DFT results

MgTiAuLi (F-43m)
functional: rVV10
directional harmonic mean hole mass ⟨1/m_h*⟩⁻¹: 1.566 m0
G_VRH: 48.02 GPa
E_VRH: 121.0 GPa
elastic tensor component C11: 118.0 GPa
elastic tensor component C12: 66.92 GPa

K2TeBr4I2 (I4/m, tetragonal)
functional: SOGGA11
directional harmonic mean hole mass ⟨1/m_h*⟩⁻¹: 2.485 m0
G_VRH: 3.41 GPa
E_VRH: 9.03 GPa
elastic tensor component C11: 11.86 GPa
elastic tensor component C12: 4.67 GPa